| Formula | Case | Functional | Remark | Result |
|---|---|---|---|---|
| ligand-exchange equilibrium [MoO3(OH)]⁻ + H2O2 ⇌ [MoO2(O2)(OH)]⁻ + H2O in water | ligand, in any protonation state: peroxide | ωB97M-V/SMD//B3LYP-D4 with 12 explicit outer waters plus a DLPNO-CCSD(T) correction found without them | not checked against measurements, and ωB97M-V/SMD's mean absolute error on binding constants is 1.8 log units | log Keq at 25 °C 3.7 |
| aqueous-phase ligand exchange between [TaO(OH)3(H2O)2] and H4SiO4 yielding [Ta(H3SiO4)(OH)4(H2O)] + H2O | ligand, in any protonation state: silicate | ωB97M-V/SMD//B3LYP-D4 with no outer waters | not checked against measurements, and ωB97M-V/SMD's mean absolute error on binding constants is 8.1 log units | log Keq at 25 °C 5.0; ΔG° of reaction at 25 °C -28.5 kJ mol⁻¹ |
| aqueous-phase ligand exchange between [NbO(OH)3(H2O)2] and NH2OH yielding [NbO(NH2OH)(OH)3(H2O)] + H2O | ligand, in any protonation state: hydroxylamine | ωB97M-V/SMD//B3LYP-D4 with no outer waters | not checked against measurements, and ωB97M-V/SMD's mean absolute error on binding constants is 8.1 log units | log Keq at 25 °C 2.7; ΔG° of reaction at 25 °C -15.4 kJ mol⁻¹ |
| aqueous-phase ligand exchange between [NbOF3(H2O)2] and HF yielding [NbF4(OH)(H2O)] + H2O | - | PBE0-D3(BJ)/SMD//B3LYP-D4 with no outer waters | not checked against measurements, and ωB97M-V/SMD's mean absolute error on binding constants is 8.1 log units | log Keq at 25 °C 2.1 |